Calculations on orthorhombic CaVO3 in Pnma with r2SCAN+U yield a density of 4.28 g/cm³ and an energy above competing phases of -2 meV/atom. In the lab, it shows a density of 4.291 g/cm³ (perovskite type, X-ray cell volume).

With r²SCAN, we obtain for TlAgF6 in P-1 a theoretical band gap of 1.34 eV.

With r²SCAN, we obtain for NaBeAsO4 in I-4 a volume of 12.0 Å³ per atom.

Calculations on PdCo in P4/mmm with r²SCAN yield a density of 10.46 g/cm³, an energy above competing phases of 78 meV/atom, a cohesive energy of 4.35 eV/atom and a states at Fermi level of 0.71 per eV per atom.

With HSE, we obtain for SnLi4S3 in Pmmn a theoretical band gap of 1.66 eV.

With r²SCAN, we obtain for Re6BC3 in P-6m2 a bulk modulus of 416 GPa.

With PBE0, we obtain for BeMgF4 in I41/amd a net moment of 0.00 μB per atom.

With r²SCAN, we obtain for NaB2F7 in C2 a bulk modulus of 7 GPa.